According to HISS, Mg on Ga's site with added H near the interface of Al2O3 on GaN(0001) (0.6 Å into the GaN from interface 1, the Ga face, (0001), of GaN against Al2O3) (remark: one site in one model; shallow levels aren't counted) has a sole stable charge state within the GaN band gap of 0.00 e. According to r2SCAN, C on N's site with added H near the interface of pseudomorphic Al0.25Ga0.75N on GaN(0001) (3.6 Å into the Al0.25Ga0.75N from interface 1, the Ga face, (0001), of GaN against Al0.25Ga0.75N) (remark: one site in one model; shallow levels aren't counted) has a sole stable charge state within the GaN band gap of 0.00 e. At the r2SCAN level, an O-substituted two-Si-backed N dangling bond in the interface region of Si3N4 on polar GaN surfaces (2.5 Å into the amorphous Si3N4 from interface 2, the N face, (000-1), of GaN against Si3N4) (remark: one site in one model; shallow levels aren't counted; its depth differs with its charge) shows a sole stable charge state within the GaN band gap of 0.00 e. According to HISS, a Ga dangling bond (backed by three N) after H addition, near the interface of SiO2 on the polar faces of GaN (0.6 Å into the GaN from interface 1, the Ga face, (0001), of GaN against SiO2) (remark: one site in one model; shallow levels aren't counted; a lower structure may be missing; a form with H as a separate proton is probably lower) has a sole stable charge state within the GaN band gap of 0.00 e.